Simulation summary

r2SCAN meta-GGA predicts that an In atom (with a share of the trapped electrons; neighbours O at 2.12, 2.14, 2.22 and 2.25 Å; nearest metal In at 3.16 Å; 2.46 Å from the defect) at interstitial H (charge -1; as a hydroxyl; nearest metals In at 2.5 Å, In at 2.7 Å, In at 2.8 Å, In at 2.9 Å and In at 2.9 Å) in amorphous In2O3 (a-In2O3) (remark: such values missed their lab check, which had only other elements; a learned potential made the glass; it may ionize in a larger cell; metals trap two of the electrons, and in HSE06 such forms are almost never as stable as charge +1; includes a lasting rearrangement of the glass) has a ¹¹⁵In quadrupolar coupling constant C_Q of -134 MHz and an electric field gradient asymmetry parameter of 0.71.